DFT results

At the r2SCAN, initial state alone level, Co₃Ni₄ [I4/mmm, tetragonal] (element: Co) shows a mean initial-state estimate of the Co 2p3/2 binding energy of 779.14 eV and a range of the initial-state estimates of Co 2p3/2 over the sites of 0.01 eV.